Simulation summary

| Compound | Space group | Case | Functional | Remark | Principal ¹⁷⁷Hf hyperfine value (smallest in size) [MHz] | Principal ¹⁷⁷Hf hyperfine value (middle in size) [MHz] | Principal ¹⁷⁷Hf hyperfine value (largest in size) [MHz] |
|---|---|---|---|---|---|---|---|
| HfZrO4 | Pc | Y on Zr's site next to Y on Zr's site, polar orthorhombic phase, Hf and Zr in alternate (001) planes, charge -1, spin 1/2, about C1 symmetry, nucleus: Hf with 7 O at 2.05 to 2.21 Å, 2.17 Å from the atom with the most spin | HSE06 | this charge is never the stable one; the isotropic part lacks core polarization | -18.3 | -19.7 | -20.9 |